Calculated properties

[MACE-MPA-0 (machine-learned potential)] SrMnIn2 [I4/mmm] (remark: not the ground state; without LO-TO splitting): highest phonon wavenumber at q = 0 (without LO–TO splitting) = 155 cm^-1